With DFT-HSE06, we obtain for monoclinic ZnBiO2Cl [P21/m] a calculated smallest direct gap of 5.08 eV, a calculated band gap including spin-orbit coupling of 4.29 eV and a calculated Eg^dir (with SOC) of 4.63 eV.